Simulation summary

crystal	space group	functional	remark	formation enthalpy [eV/atom]
PbGa2S2Se2	Cccm, orthorhombic	r2SCAN meta-GGA	-	-0.76
Sn3Si5	R3m, rhombohedral	SCAN	doubtful: it includes the strain energy of another functional's geometry	0.19
TiAg2	P6/mmm	HSE06 hybrid DFT	-	0.17
YZnGa5	P4/mmm, tetragonal	r2SCAN meta-GGA	-	-0.26
ZrVO4	Pc, monoclinic	DFT-LDA	doubtful: it includes the strain energy of another functional's geometry	-3.42
AlTaPt2	Pmm2, orthorhombic	r2SCAN meta-GGA	-	-0.77
CuAgSn8	C222, orthorhombic	r2SCAN meta-GGA	-	0.14
Pd2Te2IBr3	Pm, monoclinic	r2SCAN meta-GGA	doubtful: it includes the strain energy of another functional's geometry	-0.49